Simulation summary

- hexagonal Al₃Rh₂Hf₃ (P6̄2m), neutral Hf-on-Rh antisite defect, 24-atom cell: HISS density of states within about 0.4 eV of the Fermi energy 0.411 states/eV per atom
- orthorhombic Au₃Sb₂(010) (Pbam), 8.4 Å film: HISS+SOC (remark: doubtful) E_vac − E_F 4.8 eV